{"compound": "Ga–As bond cleavage in Ga(OH)2(H2O)-AsH2 (a cluster model of GaAs) by HF in aqueous solution", "system": "2 additional explicit H₂O, etchant at 1 mol L⁻¹, path starting with binding of the new group at the metal center", "method": "ωB97M-V/SMD//B3LYP-D4", "remark": "this method missed its lab check; includes the metal's uptake of water; the metal may hold too few waters", "electronic energy of the product complex relative to the isolated reactants [kJ/mol]": -62.0}
{"compound": "the aqueous cleavage of the Si-N bond of Si(OH)2F-NHSiH3 (a cluster model of silicon nitride) by HO2⁻ (keeping its O-O bond)", "system": "3 further explicit waters, etchant at 1 mol/L, associative path", "method": "ωB97M-V/SMD//B3LYP-D4", "remark": "this method missed its lab check", "electronic energy of the product complex relative to the isolated reactants [kJ/mol]": -113.8}
{"compound": "aqueous-phase silicon–nitrogen bond scission by H2PO4⁻ in silicon oxynitride modeled as the Si(OSiH3)(NH2)2-NHSiH3 cluster", "system": "explicit solvation by 3 further H2O, 1 mol dm⁻³ etchant, by an associative mechanism", "method": "ωB97M-V/SMD//B3LYP-D4", "remark": "this method missed its lab check", "electronic energy of the product complex relative to the isolated reactants [kJ/mol]": -79.6}